Simulation summary

rev-vdW-DF2 predicts that an ordered monolayer of the thiol C12H10S (R-SH → RS* + ½ H2, R = biphenyl-4-yl) on bare NiAl(110) (4.33 molecules per nm², 2 per cell) (remark: this kind of calculation missed its lab check; such changes were mostly too negative) has a work function change upon coating of -1.43 eV. r²SCAN on HSE06 geometries gives Ru_Al in wurtzite AlN (charge -1, spin 1, about C3v symmetry, nucleus: Al with 4 N at 1.88 to 1.90 Å, 5.41 Å from the atom with the most spin, mean of 3 alike) (remark: the ground state is unsure; the isotropic part lacks core polarization) an a_iso(²⁷Al) of 1.22 MHz and a b(²⁷Al) = (A∥ − A_iso)/2 of 0.16 MHz. r²SCAN+rVV10 predicts that a bilayer of GaSe-type Ga2SSe (Se-Ga-Ga-S from the bottom) on GaS with its upper layer shifted 7/12 of the cell's long diagonal from AbbA AccA stacking (sites lettered from the bottom, anions in capitals, strained to a common lattice, AbbA BaaB is at 1/3) (remark: not checked against measurements) has a ΔE relative to AbbA BaaB stacking of 10.28 meV per unit cell, a vdW gap d_vdW (atomic plane to atomic plane) of 3.335 Å and a change in electrostatic potential from the bottom vacuum to the top vacuum of -212.8 mV. r²SCAN+rVV10 gives a free-standing ZrO2 slab (parent phase: polar orthorhombic Pca21, orientation: (001), cation layers: 6) (polar axis c, 1×2 cell, with 2 × (OH⁻ added on the positive face and H⁺ added on the negative face), doped with 1 La for Zr and 1 F for O per 53 Å² cell, dopants in the outermost cation layer at the polarization's negative face) (remark: not checked against measurements) a solution energy of La taking up hexagonal La2O3 and HF and giving off monoclinic ZrO2 and H2O of -2.675 eV per La. r²SCAN+rVV10 predicts that polar o-Hf0.5Zr0.5O2 co-doped on the cation sublattice with Sr (6.25%) and Nb (12.5%) (stress-free, one quasi-random Hf13Zr13Nb4Sr2O64 cell, uniform polarization reversal with the polar and spacer layers swapping roles) has a mean anion displacement between the two polarization states, relative to the cations of 0.542 Å and an effective charge of an anion over its travel of -1.99 e. DFT-r2SCAN predicts that an O atom (bonded to 3 In; 3.56 Å from the defect) at an O vacancy holding one H (charge -1; as H on metal; the missing O was bonded to 3 In and 1 Ga; nearest metals In at 1.8 Å, Ga at 1.9 Å, In at 2.4 Å, In at 2.8 Å and In at 3.4 Å) in amorphous In-Ga-Zn-O (In:Ga:Zn = 10:1:1) (remark: such values missed their lab check; a learned potential made the glass; it may ionize in a larger cell; metals trap two of the electrons, and in HSE06 such forms are almost never as stable as charge +1) has a ¹⁷O quadrupole coupling C_Q (eQV_zz/h) of 5.50 MHz and an electric field gradient asymmetry parameter of 0.31. HSE06 on r²SCAN geometries gives Be on Si's site at the perfect 60° dislocation in Si (Fd-3m) (Burgers vector 1/2⟨110⟩, line along ⟨110⟩, glide plane (111), core structure: glide set, with a 5/7 ring and its core atoms paired along the line, one defect per 15.4 Å of line) (remark: the same calculation in r2SCAN missed its lab check) an Eb to the dislocation (Eb > 0 attractive), EF at midgap, q_core = 0, q_bulk = -2 of 0.98 eV, a defect–dislocation binding energy for q = 0, positive for attraction of 1.61 eV and a defect–dislocation binding energy for q = -2, positive for attraction of 0.48 eV. binary-encounter-Bethe (BEB) theory on G0W0 levels//ωB97X-D3(BJ) gives gaseous MoCl4(thf)2 (name: tetrachlorobis(tetrahydrofuran)molybdenum) (remark: not checked against measurements) a total EI cross section (8 eV) of 0.00809 Å², a total EI cross section (10 eV) of 0.430 Å², a total EI cross section (12 eV) of 2.72 Å², a total EI cross section (15 eV) of 8.47 Å², a total EI cross section (20 eV) of 18.7 Å² and a total EI cross section (30 eV) of 33.1 Å². DD-r²SCAN gives B_Ge in alpha-quartz GeO2 (net spin 2 μB at charge +1 and 1 μB at charge 0, in a metastable form at charge 0) (remark: the same atoms are lower as another defect; the carrier changes its orbital on the way; a real capture probably passes through an excited state; from an extrapolated curve; such barriers missed their lab check, and real ones can be far lower) a height of the crossing point above the initial-state minimum in the configuration coordinate diagram, hole capture at q = 0 of 0.01 eV. r²SCAN+rVV10 gives one Pb atom on free-standing monolayer h-BN with a four-atom hole (one N and its three neighbours) whose 6 rim atoms are replaced by O (at the transition state for passing through) a perpendicular distance from the mid-plane of the sheet of 0.83 Å, a Bader charge on the Pb atom of 0.14 e, a local magnetic moment on the Pb atom from Hirshfeld partitioning of 0.07 μ_B, a spin moment of the whole cell (N↑ − N↓) of 0.0 μ_B, a d_min(Pb–O) of 2.68 Å and a d_min(Pb–B) of 3.02 Å. DFT-r2SCAN predicts that an H atom (neighbours Ga at 1.67 Å (which has 3 O), Ga at 1.71 Å (4 O); nearest O at 2.59 and 2.73 Å) at an O vacancy holding one H (charge +1; as H on metal; the missing O was bonded to 3 Ga; nearest metals Ga at 1.7 Å, Ga at 1.9 Å, Ga at 2.4 Å, Ga at 3.6 Å and Ga at 3.8 Å) in amorphous In-Ga-Zn oxide (In:Ga:Zn = 1:4:1) (remark: such values missed their lab check, which had only other elements; a learned potential made the glass) has a ²H C_Q of 0.079 MHz and an electric field gradient asymmetry parameter of 0.23. ωB97M-V/C-PCM//B3LYP-D4 gives the aqueous cleavage of the Si-N bond of SiCl(OH)2-NHSiH3 (a cluster model of nitride with leftover Cl) by HO2⁻ (keeping its O-O bond) (3 further explicit waters, etchant at 1 mol/L, associative path) (remark: this method missed its lab check; the change with temperature is unreliable; ωB97M-V's Si-N barriers are far below those from measured etch rates) a common logarithm of the transition-state theory (TST) rate per bond per second in 1 molar etchant at 80 °C of 2.6. rev-vdW-DF2 predicts that the band of the O-H stretch of hydrogen-bonded OH bonded to Si (the 2nd highest in wavenumber of 4 such; one mode per cell) at the reacting site before the step Si-O-H* + HfCl4 → Si-O-HfCl3* + HCl (earlier: SiCl4 binds at O-H and loses Cl as HCl, then H2O replaces the grafted group's Cl with OH, releasing HCl (three times)) on α-cristobalite SiO2(101) with 4.9 single silanols per nm² (1.6 nm² cell) (remark: such values missed their lab check in r2SCAN+rVV10) has a harmonic normal-mode frequency of 3414 cm^-1. G₀W₀@r²SCAN + r²SCAN relaxation energies gives Si_O in rhombohedral AlLaO3 (remark: r2SCAN misplaces the host's 4f levels; a charge may not be stable; the host's gap may be too narrow; not converged with the cell's size; not checked against measurements) a (+3/+2) thermodynamic transition level above the valence band edge of 3.50 eV and a (0/−1) thermodynamic transition level above the valence band edge of 4.46 eV. LAK on r²SCAN+rVV10 geometries predicts that 2H-MoTe2 (space group P63/mmc) with V replacing 2% of the Mo atoms (2.6×10²⁰ cm⁻³) (bulk layered crystal, periodic array of neutral dopants, at the undoped r2SCAN+rVV10 lattice, no spin-orbit coupling) (remark: not checked against measurements) has a fraction of spectral weight remaining in the unfolded band at the Fermi surface (FS) of 63 %, a V band character at EF of 8.7 % and a Fermi-surface band character from the original atom on the dopant site, before substitution of 1.4 %. r²SCAN-D4//ωB97X-D3(BJ) gives the gas-phase ligand exchange Al(CH3)2Cl + Si(CH3)3(N(CH3)2) → Al(N(CH3)2)(CH3)2 + SiCl(CH3)3 (remark: not checked against measurements) a ΔHr(T = 298 K) of 15.8 kJ/mol.